Computed values

Formula & Symmetry & observed & Method & Result \\
\hline
hexagonal V₅Si₃ & P6₃/mcm, #193 & density = 5.27 g/cm³ (hexagonal, Mn5Si3 type, phase marked (C) in the table) & DFT (PBEsol) & calculated density 5.47 g/cc; energy relative to competing phases 58 meV atom⁻¹; DOS(EF) 0.96 per eV per atom \\
Fe2TiO4 & C2/m & Fe2TiO4 (spinel, Fd-3m): bulk modulus = 147 GPa & r2SCAN+U & compression modulus 175 GPa \\